We ran HSE06 on the CuCdAlS3 (010) surface (Cm) (5.7-Å-thick slab) and found that its calculated lowest direct bandgap is 2.424 eV.
We ran HSE06 on Pd_Li in ilmenite LiNbO3 (sublattice concentration 1/8) (remark: doubtful: it includes the strain energy of another functional's geometry) and found that its energy of substitution is 4.6 eV.
We ran mBEEF on the InAlS2 (010) surface (Ima2) (13.5-Å-thick slab) and found that its conduction band minimum below the vacuum level is 3.8 eV.
We ran EAM (force field) on the Pt6AuCu5 (001) surface (Immm) (11.6-Å-thick slab) and found that its surface energy per unit area is 2.4 J/m².
When Br substituting for C in rock-salt ZrC (Fm-3m) (1 in 16) is calculated with r2SCAN, the near-Fermi-level density of states (DOS, window half-width ≈ 0.4 eV) is 0.211 states/eV per atom.
When the Rh8Sn (001) surface (I4/mmm) (7.7-Å-thick slab) is calculated with HSEsol (remark: doubtful: it includes the strain energy of another functional's geometry), the surface energy per unit area is 2.5 J/m².
We ran HSE06 on H_i× in La2NiZnO6 (C2/m) (40-atom supercell, referenced to the pure elements) (remark: doubtful: it includes the strain energy of another functional's geometry) and found that its defect formation energy is -0.4 eV.
When Pt2CoNiGa2 (P-1) is calculated with r2SCAN, the net magnetization is 0.3 Bohr magnetons per atom.
When spinel Mg2VO4 is calculated with PBEsol, the near-Fermi-level density of states (DOS, window half-width ≈ 0.4 eV) is 0.370 states/eV per atom, the spin polarization near EF is 99.85 %, the isotropic shear modulus μ (Hill approximation) is 76.35 GPa, the VRH-averaged elastic modulus E is 198.1 GPa, the elastic tensor component C11 is 244.4 GPa and the elastic tensor component C12 is 122.3 GPa.
We ran r2SCAN on SrMg4 (I4/m) and found that its lowest zone-center optical phonon frequency (negative if imaginary) is 45.14 1/cm.
We ran PBEsol on the (100) surface of Co3Ag2Al (C2/m) (16.2 Å film) (remark: doubtful: the cells may differ in a second way, such as a distortion that only some of them made, so their differences needn't come from the stated change) and found that its E_vac − EF is 4.3 eV.
We ran PBEsol on the CoNi2Al2 (10-11) surface (R-3m) (9.1-Å-thick slab) and found that its net magnetization is 0.1 Bohr magnetons per atom.
We ran HSE06 on Na5AuBrCl3 (Cm) and found that its calculated E_gap is 3.3 eV.
We ran r2SCAN+SOC on Ag4In (R-3m) (remark: doubtful) and found that its near-Fermi-level density of states (DOS, window half-width ≈ 0.2 eV) is 0.312 states/eV per atom.
We ran r2SCAN+D3(BJ)-ATM on Ti2Pd2Ag (P4/mbm) and found that its near-Fermi-level density of states (DOS, window half-width ≈ 0.2 eV) is 0.809 states/eV per atom.
When Ag_Cu (site 2 of 2) in Cu3VS2Te2 (Cmm2) (sublattice concentration 1/12) is calculated with r2SCAN, the a-axis lattice constant is 7.857 angstrom, the lattice parameter b is 8.298 angstrom, the lattice parameter c is 5.626 angstrom, the ⟨d⟩ from the doped site to its 6 NNs is 2.727 angstrom and the volumetric strain based on volume per atom is 2.070 %.